DFT results

Calculations on Nd$_{2}$CuO$_{4}$ (space group Cmce) with r2SCAN+U (remark: 4f moments left out) yield a net spin moment of 0.0 μB per atom. Calculations on PON (space group Pca2$_{1}$) with DFT (r2SCAN) yield a V/N of 12 Å^3/atom. Calculations on W$_{2}$AlSi$_{3}$ (space group P4mm) with DFT (r2SCAN) yield a shear elastic modulus of 158 GPa and an E-modulus of 381 GPa. Calculations on LaMg$_{2}$NbN$_{4}$ (space group P3$_{1}$21) (temperature: 1000, phases: crystal) with DFT (r2SCAN) yield a DFT-MD volume of the crystalline solid at 1000 K of 14.97 Å^3/atom. Calculations on delafossite AgAlO$_{2}$ (space group R$\bar{3}$m) with hybrid DFT (HSE06) yield a valence band complexity factor N$_{v}$*K* from HSE06 of 19.8, a HSE06 hole effective mass along the lightest direction of 1.20 m_e, a HSE06 hole effective mass along the heaviest direction of 1.34 m_e, a smallest HSE06 direct gap between the top two valence bands near the band edge of 1.55 eV, an assured valence-band Fermi surface complexity factor N$_{v}$*K* from HSE06 of 18.5 and an assured hole density-of-states effective mass (HSE06) of 7.52 m_e. Calculations on AlBe3AgO5 (space group R-3m, no. 166) with DFT (r2SCAN) yield a formation energy from the elements of -2.6 eV atom⁻¹. With r2SCAN, with independent particles, we obtain for La2AsBr2 (space group R-3m, no. 166) a k$_{film}$(193 nm) of 1.53 and an optical constant n of the film at a wavelength of 193 nm of 2.18. With HSE06+D3, we obtain for Li$_{2}$HgSiTe$_{4}$ (space group I$\bar{4}$2m) a calculated minimum vertical gap between the valence and conduction bands of 1.73 eV, a D$_{calc}$ of 5.54 g/cm³ and a formation energy with respect to competing phases of 23 meV per atom. Calculations on Li4Cd2GeTe2 (space group P-3m1) with a learned potential, on a structure that the potential relaxed and DFT didn't yield a volume of the MLFF-optimized structure without DFT optimization of 22.57 Å^3/atom, an E$_{f}$ (MLIP energy and geometry, not DFT-relaxed) of -0.703 eV atom⁻¹ and a ML-potential decomposition energy (negative if stable, structure relaxed by the potential and not by DFT) of 106 meV per atom. Calculations on Ca2Al3C4 (space group R-3m) with DFT (r2SCAN) yield a D$_{calc}$ of 2.87 g/cm³, a formation energy with respect to competing phases of 47 meV per atom and a cohesive energy (E$_{coh}$) of 5.33 eV atom⁻¹. With r2SCAN+rVV10, we obtain for TeSe (space group C2/m) a shear elastic modulus of 12 GPa and an E-modulus of 33 GPa. Calculations on TiWO$_{5}$ (space group P$\bar{1}$) with HSE06, of the electrons alone, at long wavelengths yield a refractive index of 2.310 and a birefringence of 0.199. With phonons alone in r2SCAN, at 300 K, we obtain for LiPd$_{2}$Ga (space group P6$_{3}$/mmc) a r2SCAN electron mean free path at room temperature of 13.3 nm. With r2SCAN+rVV10, we obtain for ordered Cs$_{2}$Te$_{1.5}$S$_{1.5}$ (space group P2$_{1}$/m) a shear elastic modulus of 9 GPa and an E-modulus of 22 GPa. With hybrid DFT (HSE06), we obtain for Mg3ZnSb4 (space group P21) a calculated minimum vertical gap between the valence and conduction bands of 1.40 eV. With r2SCAN+U, under hydrostatic pressure, we obtain for TlCuO (space group C2/c) a B (hydrostatic compression) of 16 GPa.